{"formula": "Al8Pt6Si", "sg": "R-3", "xc": "PBEsol+SOC", "DOS within ~0.4 eV of EF [states/eV per atom]": 0.187}
{"formula": "Mo2NbO8", "sg": "P-3m1", "xc": "TASK", "DOS within ~0.4 eV of EF [states/eV per atom]": 0.281}
{"formula": "Pt10Mg2As3P", "sg": "C2", "case": "constrained to the Mg2Ni10As3P lattice", "xc": "hybrid DFT (HSE06)", "DOS within ~0.4 eV of EF [states/eV per atom]": 0.267}
{"formula": "Sn4SbAs2", "sg": "P1", "xc": "v2-sregTM", "DOS within ~0.4 eV of EF [states/eV per atom]": 0.352}
{"formula": "SnCuPd2", "sg": "Pmmn", "xc": "DFT (r2SCAN)", "DOS within ~0.4 eV of EF [states/eV per atom]": 0.364}
{"formula": "CuCoBa2N2", "sg": "Pmmm", "xc": "PBEsol+SOC", "DOS within ~0.4 eV of EF [states/eV per atom]": 0.577, "largest single-site spin moment (m_max) [Bohr magnetons]": 0.757, "largest orbital moment magnitude on any atom [Bohr magnetons]": 0.054}
{"formula": "SmAuGe", "sg": "Cmc21", "case": "-1% biaxial strain in the (0001) plane", "xc": "DFT (PBEsol)", "DOS within ~0.4 eV of EF [states/eV per atom]": 2.582, "largest single-site spin moment (m_max) [Bohr magnetons]": 5.532, "strain energy per atom [meV atom⁻¹]": 2.154, "average in-plane stress (tensile positive) [GPa]": -1.502}
{"formula": "ZrTi4Se10", "sg": "P-3m1", "case": "at 3 GPa", "xc": "rVV10", "DOS within ~0.4 eV of EF [states/eV per atom]": 0.386}
{"formula": "Nb4GeC3", "sg": "P63/mmc", "xc": "DFT (r2SCAN)", "DOS within ~0.4 eV of EF [states/eV per atom]": 0.411}
{"formula": "PbInZn4Hf6", "sg": "I4/mmm", "case": "under biaxial strain of +1% in the (001) plane", "xc": "DFT (PBEsol)", "DOS within ~0.4 eV of EF [states/eV per atom]": 0.745, "strain energy per atom [meV atom⁻¹]": 1.555, "average in-plane stress (tensile positive) [GPa]": 1.253}
{"formula": "Ni10AlGaAs2", "sg": "I4/mmm", "xc": "DFT (r2SCAN)", "remark": "doubtful: the average over energy may be far from the value at the Fermi level itself, and can even change the other way", "DOS within ~0.4 eV of EF [states/eV per atom]": 0.396}
{"formula": "ordered Ge1.25Si1.75C", "sg": "Pm", "xc": "PBEsol+D3(BJ)", "DOS within ~0.4 eV of EF [states/eV per atom]": 0.092}
{"formula": "Al6Tl4TiHf", "sg": "Amm2", "xc": "DFT (PBEsol)", "DOS within ~0.4 eV of EF [states/eV per atom]": 0.504, "ΔE relative to the I-42m configuration [meV atom⁻¹]": -1.009}
{"formula": "AuSr8N4", "sg": "R-3m", "case": "shear strain of +2.4% between the [11-20] and [0001] directions", "xc": "DFT (LDA)", "DOS within ~0.4 eV of EF [states/eV per atom]": 0.246, "strain energy per atom [meV atom⁻¹]": 0.491, "shearing stress (τ) [GPa]": 0.256}
{"formula": "Fe7CoB4", "sg": "Amm2", "case": "under 12 GPa pressure", "xc": "OFR2", "DOS within ~0.4 eV of EF [states/eV per atom]": 0.750, "spin polarization P close to the Fermi level [%]": -11.36, "largest single-site spin moment (m_max) [Bohr magnetons]": 1.932}
{"formula": "Ga6InSb5As2", "sg": "R3m", "case": "under biaxial strain of +3% in the (0001) plane", "xc": "SOGGA", "DOS within ~0.4 eV of EF [states/eV per atom]": 0.078}
{"formula": "GdLa6Se8", "sg": "Fm-3m", "case": "under biaxial strain of -1.2% in the (001) plane", "xc": "DFT (r2SCAN)", "DOS within ~0.4 eV of EF [states/eV per atom]": 0.554, "largest single-site spin moment (m_max) [Bohr magnetons]": 7.095, "strain energy per atom [meV atom⁻¹]": 4.409, "average in-plane stress (tensile positive) [GPa]": -2.066}
{"formula": "SnGeSi7C3", "sg": "Cm", "case": "-4.5% biaxial strain in the (001) plane", "xc": "MGGAC", "DOS within ~0.4 eV of EF [states/eV per atom]": 0.141}
{"formula": "InB6N4As3", "sg": "Imm2", "case": "ε_biax = -2.4% in the (010) plane, all other strains zero", "xc": "DFT (r2SCAN)", "DOS within ~0.4 eV of EF [states/eV per atom]": 0.058, "strain energy per atom [meV atom⁻¹]": 20.46, "average in-plane stress (tensile positive) [GPa]": -13.58}
{"formula": "Pt4Au2Se3S3", "sg": "P3m1", "xc": "DFT (LDA)", "DOS within ~0.4 eV of EF [states/eV per atom]": 0.325}
{"formula": "TiTa2Si3C6", "sg": "P3m1", "xc": "hybrid DFT (HSE06)", "DOS within ~0.4 eV of EF [states/eV per atom]": 0.257}
{"formula": "Pt2Fe4NbTa", "sg": "P4/mmm", "case": "ferromagnetic order", "xc": "SCAN+rVV10", "DOS within ~0.4 eV of EF [states/eV per atom]": 0.583, "spin polarization P close to the Fermi level [%]": -55.70, "largest single-site spin moment (m_max) [Bohr magnetons]": 2.171}
{"formula": "Y3Ba7O2", "sg": "Cmmm", "case": "constrained to the Ba7In3O2 lattice", "xc": "hybrid DFT (HSE06)", "DOS within ~0.4 eV of EF [states/eV per atom]": 1.138}
{"formula": "In2Cu5", "sg": "Cccm", "case": "constrained to the Ag5In2 lattice", "xc": "WC", "remark": "doubtful: a control may not isolate what it is meant to, or may not be quite as described", "DOS within ~0.4 eV of EF [states/eV per atom]": 0.355}